Computed values

* monoclinic HfZrSiGe (P2_1/m): DFT-r2SCAN average Zr-site bond length (7 nearest neighbors) 2.789 Å
* monoclinic ZrTiB2 (P2_1/c): DFT-r2SCAN average Zr-site bond length (7 nearest neighbors) 2.520 Å